Simulation summary

LaIr4Ge6 in I-42m, (001) surface, 13.4 Å film; GGA-PBEsol; vacuum work function: 4.9 eV